DFT results

- O migration along the fcc Ir Σ11 (113)[1-10] symmetric tilt GB: GGA-PBEsol (remark: the same calculation in r2SCAN missed its lab check) ΔE_seg (reference: most stable solute site in bulk Ir, negative = segregation favored) -0.71 eV